Simulation summary

* Σ5 (001) twist grain boundary in bcc Fe: DFT (r2SCAN) (remark: r2SCAN probably overstates its magnetism) shortest Fe-Fe distance 2.43 angstrom